Computed values

the aqueous cleavage of the Si-N bond of SiF3-NHSiH3 (a cluster model of silicon nitride) by F⁻, 3 further explicit waters, etchant at 1 mol/L, associative path by ωB97M-V/SMD//B3LYP-D4 (remark: this method missed its lab check; in ωB97M-V/SMD it lies below a neighboring minimum, so is no barrier from that side; the vibrations don't confirm a saddle) → Gibbs energy of the first transition state relative to the separated reactants (Si-F forms, 25 °C) 19.8 kJ/mol
the aqueous cleavage of the Si-Si bond of Si(OSiH3)3-SiH3 (a cluster model of silicon under its native oxide) by F⁻, 3 further explicit waters, etchant at 1 mol/L, associative path by ωB97M-V/SMD//B3LYP-D4 (remark: this method missed its lab check; in ωB97M-V/SMD it lies below a neighboring minimum, so is no barrier from that side) → Gibbs energy of the first transition state relative to the separated reactants (Si-F forms, 25 °C) 38.4 kJ/mol